Computed values

hexagonal Y3RhAl3Ge2 (space group P-62m) was studied in MS2, where its D(E) averaged from about 0.2 eV below to about 0.2 eV above EF equals 0.271 states/eV per atom. Within DFT (r2SCAN), orthorhombic Mg3Y6Cu2Ni (space group Cmmm) (+1% (010) biaxial strain) is found to have a lowest zone-center optical phonon frequency (negative if imaginary) of 59.10 1/cm. Within DFT (PBEsol), Rb2LiLuF6 (space group Fm-3m) (remark: doubtful) is found to have a harmonic average of the effective mass of holes over crystal directions of 6.778 mₑ. rhombohedral FrIrF6 (space group R-3) was studied in DFT (r2SCAN), where its maximum local spin moment equals 1.071 μB. Within r2SCAN+rVV10, monoclinic CsAlTe2 (space group C2/c) is found to have an E_form of -1.00 eV/atom. Within DFT (r2SCAN), tetragonal YGa4N5 (space group I4/m) (remark: without LO-TO splitting) is found to have a top zone-centre optical mode of 693 1/cm. Within DFT (PBEsol), cubic MoV2 (space group Fd-3m) is found to have a D(E) averaged from about 0.2 eV below to about 0.2 eV above EF of 0.621 states/eV per atom, a Hill shear modulus of 80.66 GPa, an E_Hill of 216.7 GPa, an elastic tensor component C11 of 344.1 GPa, an elastic tensor component C12 of 173.7 GPa and an elastic tensor component C44 of 77.74 GPa. orthorhombic ReRh2 (space group Cmcm) was studied in hybrid DFT (HSE06), where its E_form equals -0.26 eV/atom. ScWF6 (space group Fm-3m) was studied in SevenNet-0 (machine-learned potential), where its bulk modulus B equals 74 GPa. orthorhombic FeNi3B2 (space group Fmm2) was studied in PET-OMat-S (machine-learned potential) (remark: not the ground state), where its bulk modulus B equals 245 GPa. Within optB88-vdW, tetragonal CuInSiS4 (space group I-4) is found to have a calculated minimum direct band gap of 1.399 eV. Within PET-OMat-S (machine-learned potential), tetragonal Ag2ZnGeSe4 (space group I-42m) is found to have a volume of 25.7 Å3/atom. Within r2SCAN+D4, tetragonal LiLa2CuO2S2 (space group P-4m2) (-0.8% (100) biaxial strain) is found to have a volume of 16.7 Å3/atom. Within MACE-MPA-0 (machine-learned potential), monoclinic CaRu2S2O4 (space group C2) (remark: doubtful: it relaxed to a cell whose proportions differ from the given one's by over 8%) is found to have a Hill shear modulus of 29.92 GPa, an E_Hill of 77.99 GPa, a maximum phonon frequency at Γ (simulation cell) of 542.8 1/cm, a ΔE_mix vs. P-31m CaRu2O6 and P-31m CaRu2S6 of -5.109 meV per atom, a VRH Poisson's ratio of 0.303 and a vL (polycrystal) of 4.845 km s⁻¹. cubic NaLiTe (space group F-43m) was studied in RPA@r2SCAN, where its E_form equals -1.14 eV/atom. Within DFT (LDA), orthorhombic HgMg3Se4 (space group Amm2) is found to have an E_form of -0.97 eV/atom.